{"formula": "B2 YZn", "sg": "Pm3̄m", "case": "(001) surface", "xc": "r2SCAN+rVV10", "surface energy [J m⁻²]": 1.57}
{"formula": "Pb2TeSe", "sg": "R-3m", "case": "(10-17) surface", "xc": "r2SCAN+rVV10", "surface energy [J m⁻²]": 0.44}